CuGaTeS (Cc), hydrogen interstitial by r2SCAN with HSE06 band edges (remark: further charges may be stable) -> zero-phonon line (ZPL) for electron capture at q = 0 0.85 eV, reorganisation energy λ for electron capture by a centre of charge 0 0.27 eV, mean energy of the phonons coupled to electron capture by a center of charge 0 103 meV, classical barrier for nonradiative electron capture in the 0 charge state 0.31 eV, PL band maximum ħω_max for radiative capture of a CBM electron in charge state 0 0.58 eV, emission FWHM at 300 K for electron capture in charge state 0 0.40 eV
BaMn2P2(103) (I4/mmm), terminated by Mn over P, from the bulk band edges by DFT-r2SCAN -> EA 3.01 eV
Ge2Sb2Se5 (P-3m1) by r2SCAN+rVV10 -> electron affinity of the monolayer 4.58 eV, overall nucleus-to-nucleus thickness of the 2D sheet 13.32 Å, monolayer strain on release from the crystal -0.2 %, interlayer spacing in the crystal 16.17 Å, nearest atom-pair distance across the interlayer gap 3.68 Å
W5Si3-type Cr5Si3, neutral chromium vacancy defect, Cr-rich growth, Wyckoff site 4b at x = 0, y = 0.5, z = 0.25 by DFT-r2SCAN -> unrelaxed E_form 1.57 eV, net magnetic moment change Δμ 1.9 μ_B
chalcopyrite cadmium germanium arsenide, antisite arsenic on the germanium sublattice by r2SCAN+rVV10 with HSE06 band edges -> (0/+) level relative to the valence band maximum 0.52 eV, (0/+) level's depth below the conduction band minimum 0.00 eV
Ag2ZnSiO4(100) (I-4), terminated by O over O and Ag2ZnSi, from the bulk band edges by DFT-r2SCAN -> IP 6.67 eV
lanthanum selenite (Pnma), oxygen vacancy defect, 8d site (0.07, 0.04, 0.85), growth conditions most favorable to the defect by r2SCAN with HSE06 band edges (remark: further charges may be stable) -> formation energy at the VBM for charge state +2 -2.82 eV, formation energy at the VBM for charge state +1 -1.43 eV, formation energy at the VBM for charge state 0 0.76 eV
columbite-type MgV2O6 (Pbcn), (110) surface, ending in O over O and V by DFT-r2SCAN -> surface relaxation Δz of the outer O atoms (relative to the slab center, outward positive) -0.52 Å
baddeleyite-type hafnium oxide, substitutional fluorine on the oxygen site complexed with substitutional yttrium on the hafnium site by DFT-r2SCAN -> lowest energy found at a separation of 4.87 Å relative to the nearest-neighbor pair (charge state 0) 0.35 eV, lowest energy found at a separation of 4.98 Å relative to the nearest-neighbor pair (charge state 0) 0.35 eV
Al2Mo3O12 (Pbcn), Mn on Mo's site, site 8d at 0.15 0.1 0.38 by r2SCAN with HSE06 band edges -> E_ZPL (hole capture, initial charge -1) 3.00 eV, Franck–Condon shift for hole capture at charge -1 0.80 eV, mean phonon energy of the q → q + 1 hole-capture transition with q = -1 92 meV, lower bound to the Huang-Rhys S factor for hole capture at a centre in charge state -1 8.7, crossing-point barrier for nonradiative multiphonon hole capture by the center in charge state -1 1.51 eV, peak photon energy emitted if hole capture by the -1 charge state is radiative 2.20 eV
lithium orthotantalate (P2/c), neutral lithium vacancy defect, Wyckoff 2e, x = 0, y = 0.11, z = 0.25, lithium-rich growth conditions by DFT-r2SCAN -> defect formation energy 5.23 eV
TiPd2(110) (I4/mmm), terminated by TiPd2 over TiPd2 by DFT-r2SCAN -> scalar surface stress ½ Tr f (positive if tensile) 1.2 N/m